Ti2InN MAX phase
functional: PBEsol
formation energy: -1.22 eV/atom

Mg4SnTe2Se3 (Cm)
functional: PET-OMat-S (machine-learned potential)
formation energy: -0.89 eV/atom

Ta3Mo3CN5 (P2)
functional: PBEsol
formation energy: -0.87 eV/atom

Co-Cu compound Co5Cu2 (Immm)
functional: PBEsol
formation energy: 0.11 eV/atom

Ca-Y-Bi compound CaY3Bi4 (P2/c)
functional: vdW-DF3-opt2
remark: doubtful: it includes the strain energy of another functional's geometry
formation energy: -0.91 eV/atom

Ti6AlSnC2 (Fm-3m)
functional: r²SCAN
formation energy: -0.69 eV/atom

niobium aluminum carbide Nb3Al2C (P4132)
functional: OFR2
remark: doubtful: it includes the strain energy of another functional's geometry
formation energy: -0.55 eV/atom

BaGdO3 (R-3c)
functional: MACE-MPA-0 (machine-learned potential)
formation energy: -2.88 eV/atom